Simulation summary

Compound & Case & Theory & Remark & ¹⁷O quadrupolar coupling constant C_Q [MHz] \\
\hline
amorphous In-Zn-O with In:Zn = 1:3 & O atom (bonded to 1 In and 3 Zn; 2.62 Å from the defect) at an O vacancy (charge +2; the missing O was bonded to 2 In and 2 Zn; nearest metals In at 2.1 Å, Zn at 2.6 Å, Zn at 2.6 Å, In at 2.7 Å and Zn at 3.2 Å) & LAK on r²SCAN geometries & such values missed their lab check; a learned potential made the glass; includes a lasting rearrangement of the glass & 2.53 \\